Calculated properties

- L21 PrCu₂In: DFT-r2SCAN spectral width of the hyperbolic region 0.00 eV, chroma in the L*a*b* color space 8, CIE 1976 lightness (L*) 78, a* (+ red, − green) -3, b* 7, minimum ħω_p over polarizations 4.30 eV
- CrVO4-type iron vanadate, gap: HSE06, wavelength: 193, thickness: 500: an independent-particle absorption spectrum (r²SCAN+U, shifted to HSE06's gap) calculated optical absorption edge minus bandgap 0.21 eV, n at 193 nm 2.16, double refraction for 193 nm light 0.367
- MgHg₄Te₅ (space group No. 160), (112̄6) slab: r²SCAN+rVV10 surface energy σ 0.38 J m⁻²
- Al₂AsP (space group No. 115): DFT-r2SCAN mass per unit volume 3.06 g/cm^3, E_compound − E_competing phases 7 meV atom⁻¹, atomisation energy per atom 4.04 eV atom⁻¹
- BaDyCuTe3 (space group Cmcm): DFT-r2SCAN lattice contribution to the thermal conductivity along a at 300 K (Boltzmann transport, r2SCAN functional) 2.02 W/m-K, lattice thermal conductivity along the b axis at 300 K (BTE, r2SCAN) 0.81 W/m-K, lattice thermal conductivity along the c axis at 300 K (BTE, r2SCAN) 1.08 W/m-K, mean free path above which phonons carry half of the heat at 300 K (Boltzmann transport, r²SCAN) 17.1 nm, isotope-pure κph at T = 300 K, averaged over directions (BTE, r2SCAN) 1.31 W/m-K, four-phonon scattering rate of heat-carrying phonons normalized to their total rate at 300 K (Boltzmann equation, r2SCAN functional) 13.6 %
- orthorhombic lanthanum indate: DFT-r2SCAN high-frequency dielectric constant ε∞ (r2SCAN) 4.48
- Mg₂Al₂S₅ (space group No. 164): r²SCAN+rVV10 bulk modulus B0 47 GPa
- Cd₃SiO₅ (tricadmium silicate) (space group No. 129): r²SCAN, harmonic min ω_opt(Γ) (r2SCAN, < 0 if imaginary) 44 cm^-1, r2SCAN maximum zone-center phonon frequency without the nonanalytic correction 952 cm^-1, lowest cell-doubling phonon frequency (r2SCAN, negative if imaginary) 44 cm^-1, largest-magnitude imaginary frequency in the r2SCAN phonon spectrum (shown as negative, 0 if none) 0 cm^-1, highest phonon frequency calculated with r2SCAN 1013 cm^-1, average phonon frequency (r2SCAN) 349 cm^-1
- AgCuGa₂Te₂Se₂ (space group No. 5): r²SCAN+rVV10 modulus of rigidity 22 GPa, elastic modulus (E) 59 GPa
- Ag₂GaAlS₄ (space group No. 82): DD-r²SCANH with spin-orbit coupling DD-r²SCANH Eg(min. direct) − Eg(fundamental) 0.00 eV
- Li₂PdIn (space group No. 216), wavelength: 532, thickness: 10: PBEsol, from the optical spectrum Drude plasma frequency 7.22 eV
- PrP₅ (praseodymium pentaphosphide) (space group No. 11): DFT-r2SCAN cell volume per atom 21.9 Å^3/atom